crystal  symmetry  system  method  remark  result
molybdenum  Im-3m  stretched along [110], otherwise unconstrained  RPBE  past the first instability in r2SCAN  true tensile stress (at 37.5% tensile strain) 38.3 GPa
Ir  Fm-3m  in uniaxial strain normal to (100), lateral lattice held  RPBE  past the first instability in r2SCAN  true tensile stress (at 12% tensile strain) 43.6 GPa; true tensile stress (at 15% tensile strain) 48.0 GPa; true tensile stress (at 18% tensile strain) 50.5 GPa; true tensile stress (at 21% tensile strain) 51.5 GPa; true tensile stress (at 24% tensile strain) 51.4 GPa; true tensile stress (at 27% tensile strain) 50.6 GPa